At the HSE06 level, a strontium-on-hafnium substitution complexed with a tantalum-on-hafnium substitution (Sr<sub>Hf</sub>–Ta<sub>Hf</sub>) in ordered Hf<sub>0.5</sub>Zr<sub>0.5</sub>O<sub>2</sub> (space group Pc, monoclinic) (polar orthorhombic phase, Hf and Zr in alternate (001) planes, charge 0, spin 1/2, about C1 symmetry, nucleus: Zr with 7 O at 2.03 to 2.29 Å, 4.01 Å from the atom with the most spin) (remark: this charge is never the stable one; the isotropic part lacks core polarization) shows a ⁹¹Zr dipolar hyperfine term T (A∥ = a<sub>iso</sub> + 2T) of -5.12 MHz. At the level of a mean-field microkinetic model on optB88-vdW//rev-vdW-DF2 (worse than guessing on published processes), thermal ALD of Ir on Ir(100) using Ir(CH<sub>2</sub>CHCH<sub>2</sub>)(CO)<sub>3</sub> and H<sub>2</sub> (doses: 10 Pa for 2 s then 100 Pa for 10 s, with 5 s purges) (remark: this model missed its lab check; the precursor already loosens a ligand as it lands; the model has no sink for the precursor's carbon, so any that stays limits growth; unlimited, CVD-like growth from an endless supply of gas, with solid C favoured) shows a net growth per cycle (GPC) of Ir at 300 °C of 23 atoms/nm² and a net growth per cycle (GPC) of Ir at 400 °C of 180 atoms/nm².